| Compound | System | Method | Remark | Result |
|---|---|---|---|---|
| interstitial hydrogen near the SiO2-on-Si0.75Ge0.25(110) interface, Si0.75Ge0.25 strained to Si | 5.2 Å into the amorphous SiO2 from interface 2, bonded to 1 O at charge +1, bonded to 1 Si at charge -1 | HISS | one site in one model; one charge is only metastable; its depth differs with its charge; the same calculation in HSE06 missed its lab check | +1/0 CTL relative to the Si0.75Ge0.25 VBM 1.82 eV; +1/-1 CTL relative to the Si0.75Ge0.25 VBM 1.25 eV |
| Si vacancy near the interface of HfO2/SiO2 on Si0.75Ge0.25(001) strained to Si | 7.3 Å into the Si0.75Ge0.25 from interface 1, the upper (001) face of Si0.75Ge0.25 against SiO2, at a site bonded to 2 Ge + 2 Si | r2SCAN | one site in one model; one charge is only metastable; not converged with the cell's size; a charge may be bound only by the small cell; an unsure charge correction; the same calculation in HSE06 missed its lab check | 0/-4 CTL relative to the Si0.75Ge0.25 VBM -0.20 eV; -2/-4 CTL relative to the Si0.75Ge0.25 VBM -0.76 eV |
| Si vacancy near the interface of pseudomorphic Si0.75Ge0.25 on Si(001) | 2.0 Å into the Si from interface 1, at a site bonded to 4 Si | TASK | one site in one model; a nearby site is lower; a lower state of another sort isn't counted; the same calculation in HSE06 missed its lab check | 0/-1 CTL relative to the Si0.75Ge0.25 VBM 0.35 eV; -1/-2 CTL relative to the Si0.75Ge0.25 VBM 0.40 eV |